Calculated properties

Formula & Space group & System & Functional & Remark & Energy of substitution [eV] \\
\hline
InGa$_{2}$As$_{3}$ & C222$_{1}$, No. 20 & lead on the indium site (Pb$_{\mathrm{In}}$), 1 of 4 replaced & r²SCAN+rVV10 & doubtful & 1.45 \\
HgZn3Se2Te2 & R3m & Fe substituting for Zn (site 2 of 3), 1 in 12 & MACE-MPA-0 (machine-learned potential) & - & 1.51 \\
K$_{2}$O$_{6}$RuSc & Fm$\bar{3}$m & Ca on the Sc site, substitution level 1/4 & r²SCAN+SOC & - & 3.49 \\
SnGe$_{2}$Te$_{3}$ & Cm, No. 8 & gallium on the germanium site (Ga$_{\mathrm{Ge}}$) (site 4 of 4), 1 of 12 replaced & HSE06 hybrid DFT & doubtful: it includes the strain energy of another functional's geometry & -0.21 \\
Ta$_{4}$FeP & P4/mcc, No. 124 & tungsten on the tantalum site (W$_{\mathrm{Ta}}$), 1 of 16 replaced & TM & doubtful: it includes the strain energy of another functional's geometry & 0.46 \\
Na$_{2}$CdBr$_{4}$ & Cmmm, No. 65 & rubidium on the sodium site (Rb$_{\mathrm{Na}}$), 1 of 8 replaced & BEEF-vdW & doubtful: it includes the strain energy of another functional's geometry & -0.01 \\
In$_{3}$GaPSb$_{3}$ & P1, No. 1 & silicon on the phosphorus site (Si$_{\mathrm{P}}$), 1 of 4 replaced & r²SCAN+D3(BJ) & doubtful: it includes the strain energy of another functional's geometry & 1.29 \\
YZr$_{3}$N$_{4}$ & Pm$\bar{3}$m, No. 221 & hafnium on the zirconium site (Hf$_{\mathrm{Zr}}$), 1 of 12 replaced & BEEF-vdW & - & 0.02 \\
MgLa$_{3}$AlS$_{7}$ & P6$_{3}$, No. 173 & phosphorus on the sulfur site (P$_{\mathrm{S}}$) (site 3 of 3), 1 of 14 replaced & r2SCAN meta-GGA & - & 3.09 \\
Ti$_{3}$InN & R$\bar{3}$m, No. 166 & silver on the titanium site (Ag$_{\mathrm{Ti}}$), 1 of 21 replaced & SOGGA11 & doubtful: it includes the strain energy of another functional's geometry & 2.01 \\
Ti$_{2}$In$_{5}$ & P4/mbm, No. 127 & zirconium on the titanium site (Zr$_{\mathrm{Ti}}$), 1 of 8 replaced & HSE06 hybrid DFT & - & -0.43 \\
Ba$_{2}$SrCaTe$_{4}$ & P2/m, No. 10 & bismuth on the tellurium site (Bi$_{\mathrm{Te}}$) (next to 3 Ba, 2 Ca and 1 Sr), 1 of 16 replaced & vdW-DF-C09 & doubtful: it includes the strain energy of another functional's geometry & 2.77 \\
VCr$_{2}$Mn & I4/mmm, No. 139 & nickel on the manganese site (Ni$_{\mathrm{Mn}}$), 1 of 8 replaced & r²SCAN+rVV10 & doubtful: the cells may be in different spin or electronic states, so their differences needn't come from the stated change & -5.13 \\
Sr2InSn & P21/m & Hf substituting for Sr (next to 4 In and 3 Sn), 1 in 16 & r2SCAN meta-GGA & - & 2.14 \\
HfZr$_{3}$S$_{6}$ & C2/m, No. 12 & selenium on the sulfur site (Se$_{\mathrm{S}}$) (site 2 of 2), 1 of 18 replaced & SevenNet-l3i5 (machine-learned potential) & - & 0.42 \\
Sr$_{2}$Pd$_{6}$BSi & R$\bar{3}$m, No. 166 & lanthanum on the strontium site (La$_{\mathrm{Sr}}$), 1 of 8 replaced & vdW-DF-C09 & doubtful: it includes the strain energy of another functional's geometry & -0.46 \\
Sc$_{4}$Ir$_{2}$Au & R$\bar{3}$m, No. 166 & cadmium on the gold site (Cd$_{\mathrm{Au}}$), 1 of 4 replaced & r2SCAN meta-GGA & - & 1.28 \\
NiGe & P4/nmm & Pt substituting for Ni, 1 in 16 & HSE06 hybrid DFT & - & -0.37 \\
TaPd & P4/nmm, No. 129 & beryllium on the palladium site (Be$_{\mathrm{Pd}}$), 1 of 16 replaced & SG4 & - & 1.13 \\
SnGe6Si & I-4 & Pb substituting for Ge (site 2 of 3), 1 in 24 & vdW-DF2 & doubtful: it includes the strain energy of another functional's geometry & 0.81 \\
eta-carbide-type Ti$_{3}$Cu$_{3}$O & - & cadmium on the titanium site (Cd$_{\mathrm{Ti}}$), 1 of 12 replaced & HSE06 hybrid DFT & - & 1.24 \\
LaY$_{4}$Ag & P4/mmm, No. 123 & palladium on the silver site (Pd$_{\mathrm{Ag}}$), 1 of 4 replaced & DFT (PBEsol) & - & -1.01 \\
Ba$_{2}$Pd$_{4}$ZnAs$_{3}$ & P$\bar{4}$m2, No. 115 & gold on the palladium site (Au$_{\mathrm{Pd}}$) (site 2 of 3), 1 of 16 replaced & SevenNet-l3i5 (machine-learned potential) & - & 0.62 \\
InGaSe$_{2}$ & R3m, No. 160 & cadmium on the gallium site (Cd$_{\mathrm{Ga}}$) (site 1 of 2), 1 of 8 replaced & HSE06+D3(BJ) & doubtful: it includes the strain energy of another functional's geometry & 1.19 \\
BaAg$_{2}$GeSe$_{4}$ & I222, No. 23 & tin on the germanium site (Sn$_{\mathrm{Ge}}$), 1 of 4 replaced & BEEF-vdW & doubtful: it includes the strain energy of another functional's geometry & -0.11 \\
delta-Pd$_{2}$Al$_{3}$ & - & tungsten on the palladium site (W$_{\mathrm{Pd}}$), 1 of 18 replaced & r2SCAN meta-GGA & - & 3.71 \\
Zr3NbC4 & Cmmm & Hf substituting for Zr (site 1 of 2), 1 in 12 & SevenNet-0 (machine-learned potential) & - & -0.24 \\
epsilon-W$_{2}$C & - & selenium on the carbon site (Se$_{\mathrm{C}}$) (site 1 of 2), 1 of 9 replaced & DFT (PBEsol) & - & 5.05 \\
GaAl$_{2}$Te$_{3}$ & C2/m, No. 12 & cadmium on the aluminum site (Cd$_{\mathrm{Al}}$) (next to 1 Al and 3 Te), 1 of 12 replaced & HSE06+D3(BJ) & doubtful: it includes the strain energy of another functional's geometry & 0.89 \\
Co2HfSi2 & I4/mmm & Na substituting for Hf, 1 in 5 & DFT (PBEsol) & - & 2.86 \\
LaYIn6 & P4/mmm & Sr substituting for La, 1 in 4 & r2SCAN meta-GGA & - & 0.88 \\
2H-NbS2 & P63/mmc & Ca substituting for Nb, 1 in 8 & r²SCAN-L & doubtful: it includes the strain energy of another functional's geometry & 1.45 \\